PBEsol ΔSCF on r²SCAN+rVV10 geometries gives a C atom (in C4H12HfN2; bonded to 3 H and N; one of 4 alike) of the adsorbed product of the step O-H* + O-Hf(NMe2)3* → (O)2Hf(NMe2)2* + HNMe2 (earlier: Hf(NMe2)4 binds at O-H and loses NMe2 as HNMe2) on HfO2 (amorphous, 6.7 surface OH per nm²) (at a coverage of 0.84/nm²) (remark: not checked against measurements; one small patch, and a learned potential made the glass; the product may have lower forms) a core-level C 1s binding-energy shift (relative to C bonded to 3 H and N in gaseous Hf(NMe2)4, a mean over 8 such atoms) of -1.33 eV.
HSE06 ΔSCF on r²SCAN+rVV10 geometries predicts that a C atom (in C9H17N2O3Ti; bonded to H, O and 2 C; one of 2 alike) of the adsorbed product of the step O-Ti(C5H5)(NMe2)2* + O3 → O-Ti(NMe2)2(C5H5O3)* (earlier: TiCp(NMe2)3 binds at O-H and loses NMe2 as HNMe2) on (101) surface of α-cristobalite SiO2 with a single-silanol density of 4.9 nm⁻² (at a coverage of 0.61/nm²) (remark: not checked against measurements; the product may have lower forms) has a core-level C 1s binding-energy shift (relative to C bonded to H, 2 C and Ti in gaseous TiCp(NMe2)3) of 2.26 eV.